compound; symmetry; functional; formation energy [eV/atom]; expt.
BiSrF6; C222; DFT (r2SCAN); -3.0; -
TaSrLi3O5; P-1; DFT (r2SCAN); -2.7; -
VKCl3; Pnma; r2SCAN+rVV10; -2.0; VKCl3 (phase not stated): formation enthalpy -235.1 kcal/mol
TiSrF6; R-3m; DFT-PBEsol; -3.6; -
Li2TeI6; R-3; optB86b-vdW; -0.6; -
Ni2Rb3O4; Cmcm; DFT (r2SCAN); -1.4; -
ordered Na0.5Li0.5BaH3; P4/mmm; DFT (r2SCAN); -0.5; -
HfBaCl6; R-3; DFT-PBE; -2.1; -
YbRbO2; R-3m; DFT (r2SCAN); -2.7; -
VTlCs2F6; Fm-3m; DFT-PBE; -2.7; -
MnHgTe; P4/nmm; DFT (r2SCAN); -0.4; -
PtCo4; Pnma; DFT-PBE; 0.0; -
Rb2O9; C2; DFT (r2SCAN); -0.3; -
FeMn3K4Te8; C2; DFT (r2SCAN); -0.7; -
AlRbF4; Cmcm; r2SCAN+rVV10; -3.6; -
Ge3N4; P-3m1; DFT (r2SCAN); -0.1; Ge3N4 (phase not stated): formation enthalpy -0.0935 eV/atom (298 K)